We ran HISS on Ga on As's site near the interface of Al2O3 on In0.5Ga0.5As(110) (9.1 Å into the In0.5Ga0.5As from interface 2, the lower (110) face of In0.5Ga0.5As against Al2O3, at a site bonded to 2 Ga + 2 In) (remark: one site in one model; the same calculation in HSE06 missed its lab check) and found that its ε(+1/0) − E_VBM, In0.5Ga0.5As is 0.04 eV, its ε(0/-1) − E_VBM, In0.5Ga0.5As is 0.50 eV and its ε(-1/-2) − E_VBM, In0.5Ga0.5As is 0.76 eV.